First-principles data

r2SCAN meta-GGA predicts that Mg on Ga's site next to a vacancy of Ga in β-Ga2O3 (C2/m) (in the lowest form on its migration path) (remark: the pair may not be bound; a rival form or path lies close; not checked against measurements) has a minimum eigenvalue of the elastic dipole tensor P(q = -4), electron chemical potential at the VBM (positive for a defect that expands the host) of 0.1 eV, an intermediate principal value of the force dipole tensor (elastic dipole, positive for dilation of the crystal) in the -4 charge state, EF at the valence band top of 10.5 eV and a largest eigenvalue of the defect force-dipole tensor at charge -4, with the Fermi level at the valence band edge (positive when the defect expands the lattice) of 14.3 eV.
HSE06 hybrid DFT gives Al-site Si paired with an Al-site vacancy in w-aluminum nitride (in its lowest form at each charge) (remark: not checked against measurements) an algebraically smallest eigenvalue of Pij, the elastic dipole tensor, in the 0 charge state (positive if the crystal expands) of -1.3 eV, an intermediate eigenvalue of the elastic dipole tensor in charge state 0 (positive for lattice expansion) of -0.1 eV and a P1 in the 0 charge state (elastic dipole principal values ordered P1 ≥ P2 ≥ P3, positive for dilatation of the crystal) of 3.2 eV.
DFT (PBEsol) gives Hf-site W paired with a Hf-site vacancy in hafnia (HfO2) (Pca2_1) (in the lowest form on its migration path) (remark: a rival form or path lies close; not checked against measurements) a minimum eigenvalue of the elastic dipole tensor P(q = -2), electron chemical potential at the VBM (positive for a defect that expands the host) of 1.5 eV, an intermediate principal value of the force dipole tensor (elastic dipole, positive for dilation of the crystal) in the -2 charge state, EF at the valence band top of 6.4 eV and a largest eigenvalue of the defect force-dipole tensor at charge -2, with the Fermi level at the valence band edge (positive when the defect expands the lattice) of 9.8 eV.
r2SCAN meta-GGA gives interstitial Zn in HfZrO4 (Pc) (an ordered alloy, in the lowest form on its migration path) (remark: a rival form or path lies close; not checked against measurements) a minimum eigenvalue of the elastic dipole tensor P(q = +2), electron chemical potential at the VBM (positive for a defect that expands the host) of 11.3 eV, an intermediate principal value of the force dipole tensor (elastic dipole, positive for dilation of the crystal) in the +2 charge state, EF at the valence band top of 13.1 eV and a largest eigenvalue of the defect force-dipole tensor at charge +2, with the Fermi level at the valence band edge (positive when the defect expands the lattice) of 24.7 eV.
DD-r2SCAN gives Ga-site Al paired with interstitial O in IGZO (InGaZnO4) (P2/m) (with its cations ordered, in its lowest form at each charge) (remark: the supercell may bias an open shell's anisotropy; not checked against measurements) a minimum eigenvalue of the elastic dipole tensor P(q = +1), electron chemical potential at the VBM (positive for a defect that expands the host) of 3.4 eV, an intermediate principal value of the force dipole tensor (elastic dipole, positive for dilation of the crystal) in the +1 charge state, EF at the valence band top of 6.2 eV and a largest eigenvalue of the defect force-dipole tensor at charge +1, with the Fermi level at the valence band edge (positive when the defect expands the lattice) of 20.1 eV.
r2SCAN meta-GGA predicts that Si-site As paired with Si-site B in 4H-silicon carbide (in its lowest form at each charge) (remark: not checked against measurements) has an algebraically smallest eigenvalue of Pij, the elastic dipole tensor, in the 0 charge state (positive if the crystal expands) of -6.5 eV, an intermediate eigenvalue of the elastic dipole tensor in charge state 0 (positive for lattice expansion) of -6.4 eV and a P1 in the 0 charge state (elastic dipole principal values ordered P1 ≥ P2 ≥ P3, positive for dilatation of the crystal) of -5.8 eV.
DD-r2SCAN predicts that interstitial Zr in monoclinic ZrO2 (P21/c) (in its lowest form at each charge) (remark: not checked against measurements) has a minimum eigenvalue of the elastic dipole tensor P(q = +2), electron chemical potential at the VBM (positive for a defect that expands the host) of 8.6 eV, an intermediate principal value of the force dipole tensor (elastic dipole, positive for dilation of the crystal) in the +2 charge state, EF at the valence band top of 22.8 eV and a largest eigenvalue of the defect force-dipole tensor at charge +2, with the Fermi level at the valence band edge (positive when the defect expands the lattice) of 25.6 eV.
DD-r2SCAN gives an aluminum–oxygen divacancy in rhombohedral LAO (in its lowest form at each charge) (remark: rough, as the host's stress is far from linear; the supercell may bias an open shell's anisotropy; not checked against measurements) a minimum eigenvalue of the elastic dipole tensor P(q = -2), electron chemical potential at the VBM (positive for a defect that expands the host) of 1.3 eV, an intermediate principal value of the force dipole tensor (elastic dipole, positive for dilation of the crystal) in the -2 charge state, EF at the valence band top of 8.7 eV and a largest eigenvalue of the defect force-dipole tensor at charge -2, with the Fermi level at the valence band edge (positive when the defect expands the lattice) of 8.9 eV.
r2SCAN meta-GGA predicts that Ni-site Cr paired with a Ni-site vacancy in orthorhombic nickel monosilicide (Pnma) (in the lowest form on its migration path) (remark: a rival form or path lies close; not checked against measurements) has a lowest principal value of the force dipole tensor (positive when it dilates the crystal) of -3.4 eV, a P2, elastic dipole tensor eigenvalue with P1 ≤ P2 ≤ P3 (positive for expansion) of -1.4 eV and a largest principal value of the elastic dipole tensor (positive for lattice expansion) of 3.2 eV.
r2SCAN meta-GGA gives Cu on Y's site in cubic Y2O3 (Ia-3) (in its lowest form at each charge) (remark: not checked against measurements) a minimum eigenvalue of the elastic dipole tensor P(q = -2), electron chemical potential at the VBM (positive for a defect that expands the host) of 1.4 eV, an intermediate principal value of the force dipole tensor (elastic dipole, positive for dilation of the crystal) in the -2 charge state, EF at the valence band top of 4.3 eV and a largest eigenvalue of the defect force-dipole tensor at charge -2, with the Fermi level at the valence band edge (positive when the defect expands the lattice) of 7.9 eV.
r2SCAN meta-GGA gives Si-site Hf in beta-silicon nitride (P6_3/m) (in its lowest form at each charge) (remark: not checked against measurements) an algebraically smallest eigenvalue of Pij, the elastic dipole tensor, in the 0 charge state (positive if the crystal expands) of 13.8 eV, an intermediate eigenvalue of the elastic dipole tensor in charge state 0 (positive for lattice expansion) of 20.8 eV and a P1 in the 0 charge state (elastic dipole principal values ordered P1 ≥ P2 ≥ P3, positive for dilatation of the crystal) of 24.0 eV.
r2SCAN meta-GGA predicts that a substitutional N impurity paired with the H interstitial in diamond cubic silicon (in its lowest form at each charge) has an algebraically smallest eigenvalue of Pij, the elastic dipole tensor, in the 0 charge state (positive if the crystal expands) of -16.1 eV, an intermediate eigenvalue of the elastic dipole tensor in charge state 0 (positive for lattice expansion) of -16.1 eV and a P1 in the 0 charge state (elastic dipole principal values ordered P1 ≥ P2 ≥ P3, positive for dilatation of the crystal) of 7.6 eV.
HSE06 hybrid DFT predicts that interstitial Al in wurtzite GaN (P63mc) (in the lowest form on its migration path) (remark: not checked against measurements) has a minimum eigenvalue of the elastic dipole tensor P(q = +3), electron chemical potential at the VBM (positive for a defect that expands the host) of 9.0 eV, an intermediate principal value of the force dipole tensor (elastic dipole, positive for dilation of the crystal) in the +3 charge state, EF at the valence band top of 18.2 eV and a largest eigenvalue of the defect force-dipole tensor at charge +3, with the Fermi level at the valence band edge (positive when the defect expands the lattice) of 18.2 eV.
r2SCAN meta-GGA predicts that F on O's site next to a vacancy of O in wurtzite ZnO (P63mc) (in the lowest form on its migration path) (remark: a rival form or path lies close; not checked against measurements) has a minimum eigenvalue of the elastic dipole tensor P(q = +1), electron chemical potential at the VBM (positive for a defect that expands the host) of -4.9 eV, an intermediate principal value of the force dipole tensor (elastic dipole, positive for dilation of the crystal) in the +1 charge state, EF at the valence band top of -4.1 eV and a largest eigenvalue of the defect force-dipole tensor at charge +1, with the Fermi level at the valence band edge (positive when the defect expands the lattice) of -2.1 eV.
DFT (PBEsol) gives Al-site Nb in L12 scandium trialuminide (Pm-3m) (remark: not checked against measurements) a lowest principal value of the force dipole tensor (positive when it dilates the crystal) of 2.3 eV, a P2, elastic dipole tensor eigenvalue with P1 ≤ P2 ≤ P3 (positive for expansion) of 2.3 eV and a largest principal value of the elastic dipole tensor (positive for lattice expansion) of 7.2 eV.
DD-r2SCAN gives O-site Cl paired with the H interstitial in alpha-aluminum oxide (in its lowest form at each charge) (remark: not checked against measurements) a minimum eigenvalue of the elastic dipole tensor P(q = +2), electron chemical potential at the VBM (positive for a defect that expands the host) of 15.6 eV, an intermediate principal value of the force dipole tensor (elastic dipole, positive for dilation of the crystal) in the +2 charge state, EF at the valence band top of 21.1 eV and a largest eigenvalue of the defect force-dipole tensor at charge +2, with the Fermi level at the valence band edge (positive when the defect expands the lattice) of 45.9 eV.
HSEsol predicts that In-site Mg paired with an O-site vacancy in bixbyite indium(III) oxide (Ia-3) (in its lowest form at each charge) (remark: the supercell may bias an open shell's anisotropy; not checked against measurements) has a minimum eigenvalue of the elastic dipole tensor P(q = +2), electron chemical potential at the VBM (positive for a defect that expands the host) of -6.0 eV, an intermediate principal value of the force dipole tensor (elastic dipole, positive for dilation of the crystal) in the +2 charge state, EF at the valence band top of -0.6 eV and a largest eigenvalue of the defect force-dipole tensor at charge +2, with the Fermi level at the valence band edge (positive when the defect expands the lattice) of 2.2 eV.
HSE06 hybrid DFT gives a vacancy of Ga next to a vacancy of P in zinc-blende GaP (F-43m) (in its lowest form at each charge) (remark: not checked against measurements) a minimum eigenvalue of the elastic dipole tensor P(q = +1), electron chemical potential at the VBM (positive for a defect that expands the host) of 0.3 eV, an intermediate principal value of the force dipole tensor (elastic dipole, positive for dilation of the crystal) in the +1 charge state, EF at the valence band top of 2.0 eV and a largest eigenvalue of the defect force-dipole tensor at charge +1, with the Fermi level at the valence band edge (positive when the defect expands the lattice) of 6.0 eV.
DD-r2SCAN gives interstitial O in magnesium oxide (MgO) (Fm-3m) (in its lowest form at each charge) (remark: the supercell may bias an open shell's anisotropy; not checked against measurements) a minimum eigenvalue of the elastic dipole tensor P(q = +1), electron chemical potential at the VBM (positive for a defect that expands the host) of 11.1 eV, an intermediate principal value of the force dipole tensor (elastic dipole, positive for dilation of the crystal) in the +1 charge state, EF at the valence band top of 14.4 eV and a largest eigenvalue of the defect force-dipole tensor at charge +1, with the Fermi level at the valence band edge (positive when the defect expands the lattice) of 18.9 eV.
r2SCAN meta-GGA gives the C interstitial in α-quartz silica (P3_221) (in its lowest form at each charge) (remark: not checked against measurements) an algebraically smallest eigenvalue of Pij, the elastic dipole tensor, in the 0 charge state (positive if the crystal expands) of 0.7 eV, an intermediate eigenvalue of the elastic dipole tensor in charge state 0 (positive for lattice expansion) of 5.1 eV and a P1 in the 0 charge state (elastic dipole principal values ordered P1 ≥ P2 ≥ P3, positive for dilatation of the crystal) of 7.8 eV.
HSEsol gives Y on Hf's site in HfSiO4 (I41/amd) (in its lowest form at each charge) (remark: not checked against measurements) a minimum eigenvalue of the elastic dipole tensor P(q = -1), electron chemical potential at the VBM (positive for a defect that expands the host) of 13.1 eV, an intermediate principal value of the force dipole tensor (elastic dipole, positive for dilation of the crystal) in the -1 charge state, EF at the valence band top of 13.1 eV and a largest eigenvalue of the defect force-dipole tensor at charge -1, with the Fermi level at the valence band edge (positive when the defect expands the lattice) of 13.5 eV.